Computed values

r2SCAN gives Nb impurity at the Sigma 11 (113) symmetric tilt boundary about [1-10] in fcc Ir (Ir substitutional site, 1.3 Å off the boundary plane, 1 solute/0.86 nm²) (remark: this method missed its lab check) a segregation energy from a substitutional site in bulk Ir (negative if bound) of 0.02 eV.